Cd3Zn3S2Te4 (Cm), +1.5% biaxial strain in the (001) plane by DFT (PBEsol) → volume 28.3 Å³/atom
CuIn4AlS8 (P-42m) by r2SCAN meta-GGA → volume 24.2 Å³/atom
ScAl4Sb5 (I-4) by r2SCAN meta-GGA → volume 30.8 Å³/atom
BeZn2S2Te (P3m1) by mBEEF → volume 20.8 Å³/atom